{"compound": "α-Ga2O3", "system": "zinc-for-gallium substitution", "method": "r2SCAN with HSE06 band edges + a polaron self-interaction correction", "remark": "may be too deep; the host's gap may be too narrow; the carriers probably lie mostly on the host's atoms; this method missed its lab check", "transition level above valence band (0/-1) [eV]": 1.43, "transition level below conduction band (0/-1) [eV]": 3.21, "experiment": "Ga2O3 (β, C2/m): defect level above the valence band = 0.79 eV (film, for Zn, deep acceptor, Zn on Ga site, Mg-Zn co-doped, optical absorption)"}
{"compound": "W vacancy in free-standing monolayer 2H-WS2 under 4% biaxial tensile strain", "method": "r2SCAN+rVV10+SOC", "remark": "such values missed their lab check", "transition level above valence band (0/-1) [eV]": 0.58, "transition level below conduction band (0/-1) [eV]": 0.40, "transition level relative to the vacuum level (0/-1) [eV]": -5.09, "transition level above valence band (-1/-2) [eV]": 1.50, "transition level below conduction band (-1/-2) [eV]": -0.52, "transition level relative to the vacuum level (-1/-2) [eV]": -4.17}
{"compound": "cubic In2O3", "system": "lithium-for-indium substitution, indium site having 6 oxygen neighbours, mean distance 2.19 Å, excess of spin-up over spin-down worth 1 μB at charge +1 and 0 μB at charge 0", "method": "r²SCAN", "remark": "the same atoms are lower as another defect; this method missed its lab check", "transition level above valence band (+1/0) [eV]": 0.54, "transition level below conduction band (+1/0) [eV]": 1.13}
{"compound": "3R-InSe", "system": "interstitial tantalum atom", "method": "r2SCAN+rVV10 with HSE06 band edges", "remark": "a lower state may be missing; spin-orbit coupling matters here, and is left out; less sure for a partly filled d or f shell; a charge may not be stable", "transition level above valence band (+2/+1) [eV]": 0.87, "transition level below conduction band (+2/+1) [eV]": 0.29, "transition level above valence band (+1/0) [eV]": 0.91, "transition level below conduction band (+1/0) [eV]": 0.24, "transition level above valence band (0/-1) [eV]": 0.95, "transition level below conduction band (0/-1) [eV]": 0.21}